First-principles data

- Zr2ON2 (P1), N on O's site, site 1a at 0.29 0.3 0.82: r2SCAN with HSE06 band edges (remark: further charges may be stable) number of unpaired electrons per defect of charge 0 1, number of unpaired electrons per defect of charge -1 0.00
- inverse spinel Ga2MgO4 (Imma), native O interstitial: r2SCAN with HSE06 band edges (remark: further charges may be stable) number of unpaired electrons per defect of charge +1 1, number of unpaired electrons per defect of charge 0 0.00, number of unpaired electrons per defect of charge -2 0.00
- GeSiO4 (P3121), V on Ge's site: r2SCAN with HSE06 band edges number of unpaired electrons per defect of charge +1 0.00, number of unpaired electrons per defect of charge 0 1, number of unpaired electrons per defect of charge -1 2
- orthorhombic Al2Sr5Sb6 (Pnma), substitutional Te impurity at the Sb site, on the 8d position, fractional coordinates 0.17, 0.56, 0.17: r2SCAN+rVV10 with HSE06 band edges (remark: further charges may be stable) number of unpaired electrons per defect of charge +1 0.00, number of unpaired electrons per defect of charge 0 1
- monoclinic Sr2CN2Cl2 (C2/m), substitutional Co impurity at the Sr site: r2SCAN with HSE06 band edges (remark: further charges may be stable) number of unpaired electrons per defect of charge +1 4, number of unpaired electrons per defect of charge 0 3, number of unpaired electrons per defect of charge -1 2, number of unpaired electrons per defect of charge -2 1
- cubic ordered In0.125Ga0.875As (F-43m), As on the In site: r2SCAN with HSE06 band edges (remark: further charges may be stable) number of unpaired electrons per defect of charge +2 0.00, number of unpaired electrons per defect of charge +1 1
- Sr3AlP3 (Cmce), interstitial Al: r2SCAN+rVV10 with HSE06 band edges number of unpaired electrons per defect of charge +3 0.00, number of unpaired electrons per defect of charge +2 1, number of unpaired electrons per defect of charge +1 0.00
- cubic MgEr2Se4 (Fd-3m), native Se interstitial: r2SCAN+rVV10 with HSE06 band edges number of unpaired electrons per defect of charge +2 0.00, number of unpaired electrons per defect of charge +1 1, number of unpaired electrons per defect of charge 0 0.00
- LiTlNd2Mo4O16 (C2/c), Li vacancy: r2SCAN with HSE06 band edges (remark: further charges may be stable) number of unpaired electrons per defect of charge 0 1, number of unpaired electrons per defect of charge -1 0.00
- Y3ONS2 (C2/m), Eu on Y's site, site 4i at 0.2 0 0.67: r2SCAN with HSE06 band edges number of unpaired electrons per defect of charge 0 6, number of unpaired electrons per defect of charge -1 7
- rhombohedral CsSbF6 (R-3), H interstitial defect: r2SCAN with HSE06 band edges (remark: further charges may be stable) number of unpaired electrons per defect of charge +1 0.00, number of unpaired electrons per defect of charge 0 1, number of unpaired electrons per defect of charge -1 0.00
- cubic PtAs2 (Pa-3), Pt vacancy: r2SCAN with HSE06 band edges (remark: further charges may be stable) number of unpaired electrons per defect of charge 0 0.00, number of unpaired electrons per defect of charge -1 1, number of unpaired electrons per defect of charge -3 1, number of unpaired electrons per defect of charge -4 0.00